- PrCuSb2 (P4/nmm): rVV10+U density of states within about 0.2 eV of the Fermi level 0.309 states/eV per atom, spin polarisation near the Fermi level -0.57 %, largest spin moment on one atom 1.996 μB
- GaAl4PAs4 (Cm): PBEsol hole mass (harmonic mean over directions) 0.229 m_e, shear modulus (Hill average) 41.51 GPa, Young's modulus (Hill average) 105.0 GPa, Poisson's ratio (Hill average) 0.265, Vickers hardness (empirical estimate) 6.269 GPa
- YPd3Au4(100) surface (I4/mmm), film thickness 10.2 Å: r2SCAN work function 4.51 eV
- CaYCuTe3(010) surface (P21/m), film thickness 6.3 Å: HSE06 surface energy 0.69 J/m²
- Sc2AgGa (P4/mmm), zinc on the gallium site (Zn_Ga), site fraction 1/8: PBEsol density of states within about 0.4 eV of the Fermi level 0.785 states/eV per atom
- FeNi6 (I4/mmm): MACE-MPA-0 (machine-learned potential) volume 11.1 Å³ per atom
- Mn2AuC (R-3m), (11-20) surface, 5.8 Å film: PBEsol mean distance to the nearest neighbour 2.082 Å, distance between the film's outermost nuclei 4.214 Å, shortest distance between two atoms 1.882 Å
- Ta7Se12 (C2/m), two-dimensional crystal, 1-layer-thick film: r2SCAN (remark: doubtful: it includes the strain energy of another functional's geometry) formation energy -0.88 eV per atom